{"formula": "bare amorphous InGaZnO4", "case": "band of the antisymmetric deformation of CH3 bonded to Al (4 modes per cell) at the reacting site before the step AlMe2* → AlMe* + Me* (earlier: AlMe3 monomer dissociates at its bond to Me), 1.2 nm² cell", "xc": "GGA-PBEsol", "remark": "not checked against measurements; one small patch, and a learned potential made the glass; rough, from few k-points", "in-plane infrared intensity I_x + I_y per cell [km/mol]": 22}
{"formula": "Ge(111), with one H on each top Ge atom", "case": "band of the rock of CH3 bonded to N (mixed with the antisymmetric N-C stretch of CH3 bonded to N; the 3rd highest in wavenumber of 3 such; 6 modes per cell) at the reacting site after the step Ge-H* + Hf(NMe2)4 → Ge-Hf(NMe2)3* + HNMe2, 1.2 nm² cell", "xc": "GGA-PBEsol", "remark": "not checked against measurements; the product may have lower forms", "IR intensity per cell with the field normal to the surface [km/mol]": 0.0}
{"formula": "clean, 2×1-reconstructed (001) face of silicon", "case": "band of the P-H stretch of PH2 bonded to Si (2 modes per cell) at the reacting site after the step PH3(g) → PH2* + H* (at the two atoms of one dimer (bare Si and bare Si)), in-plane cell area of 2.4 nm²", "xc": "rev-vdW-DF2", "remark": "not checked against measurements; the product may have lower forms", "IR intensity per cell with the field normal to the surface [km/mol]": 3.2}
{"formula": "OH-terminated α-cristobalite SiO2(101) with 4.9 single Si-OH groups per nm²", "case": "band of the scissor of OH2 bonded to Y (one mode per cell) at the reacting site before the step Y-O-H* + HfCl4 → Y-O-HfCl3* + HCl (earlier: YCp3 binds at O-H and loses Cp as CpH, then H2O replaces the grafted group's Cp with OH, releasing CpH (twice)), in-plane cell area of 1.6 nm²", "xc": "GGA-PBEsol", "remark": "not checked against measurements; one OH had gained or lost an atom beforehand, which the equation doesn't show", "IR intensity per cell with the field normal to the surface [km/mol]": 21}